* Hg4Fe2In3Cr3O16 (R-3m): r²SCAN+U magnetization M 0.00 Bohr magnetons per atom
* Ba6Pb10Zr5O16S10 (I4/mmm), (001) surface: DFT (r2SCAN) surface energy γ 0.22 J m-2
* yttrium niobium sulfide YNb3S6 (P6322), start: r²SCAN, carriers: electrons: G₀W₀@r²SCAN electron effective mass m* from single-shot GW along the axis of smallest mass 0.53 m0, me* (G0W0, heaviest direction) 0.76 m0, assured DOS mass md* for electrons from G₀W₀ 1.35 m0, electron Fermi-surface complexity factor from one-shot GW 2.9, assured n-type complexity factor calculated with G0W0 2.9
* Ba3Y4O9 (R32): DFT (r2SCAN) bulk modulus B 109 GPa
* tetragonal GeS2 (I-42d): r²SCAN+rVV10 ρ 3.25 g/cm³, energy relative to competing phases -118 meV per atom, energy of cohesion 3.80 eV atom⁻¹; vs measured: GeS2 (phase not stated): density = 2.94 g/cm³ (287 K), cohesive energy = 3.63 eV per atom (heats of formation)
* thallium calcium telluride Tl4CaTe3 (I4/mcm): r²SCAN+rVV10 magnetization M 0.00 Bohr magnetons per atom
* thallium vanadium oxide Tl2V3O7 (Cm): r²SCAN+U V/N 18.9 A^3/atom
* lead telluride PbTe2 (Pa-3): DFT (r2SCAN) ρ 6.61 g/cm³, energy of cohesion 2.74 eV atom⁻¹